Simulation summary

| Crystal | Space group | System | Functional | Calculated smallest direct gap [eV] |
|---|---|---|---|---|
| MgZn<sub>2</sub>Te<sub>3</sub> (magnesium zinc telluride) | C222<sub>1</sub>, no. 20 | (1 1 0) surface plane, 17.7 Å film | hybrid DFT (HSE06) | 2.604 |